{"compound": "CdSe:Ga (wurtzite, P63mc) with Ga_Cd on 6.25% of the Cd sublattice, 1.1×10²¹ cm⁻³", "system": "regular array of uncharged dopant atoms, r2SCAN+rVV10-optimized cell of the undoped host, spin-orbit effects omitted", "method": "TASK on r²SCAN geometries", "remark": "not checked against measurements; its carriers are neither clearly free nor bound", "mean energy of the Ga s level in the conduction band (above the valence band edge) [eV]": 2.88, "bottom of the Ga s level in the conduction band (above the valence band edge) [eV]": 2.14, "top of the Ga s level in the conduction band (above the valence band edge) [eV]": 3.26, "filling of the Ga s level in the conduction band [%]": 40, "share on Ga of the Ga s level in the conduction band [%]": 34}